* monoclinic hafnium(IV) oxide, Y_{Hf}, charge 0, spin 1/2, about C1 symmetry, nucleus: O with 2 Hf at 2.14 to 2.16 Å and 1 Y at 2.37 Å, with the most spin: HSE06 (remark: a lower, rearranged state exists) N_p↑ − N_p↓ in the atom's PAW sphere 0.638 electrons
* alpha-quartz SiO2 [P3221], B on Si's site next to interstitial Cu, charge -1, spin 1/2, about C2 symmetry, nucleus: O with 2 Si at 1.61 to 1.62 Å, 3.39 Å from the atom with the most spin, mean of 2 alike: HSE06 (remark: this charge is never the stable one) N_p↑ − N_p↓ in the atom's PAW sphere 0.002 electrons